Simulation summary

* Mo3Mn2C (R3): GGA-PBEsol cell volume per atom 12 A^3/atom